rutile O2Ti (#136), Cr substitutional on Ti, charge 0, spin 1, about C2 symmetry, nucleus: Ti with 6 O at 1.85 to 2.09 Å, 3.55 Å from the atom with the most spin, mean of 2 alike / DD-PBE0 on HSE06 geometries (remark: not checked against measurements) / quadrupole coupling eQVzz/h of ⁴⁷Ti -22.0 MHz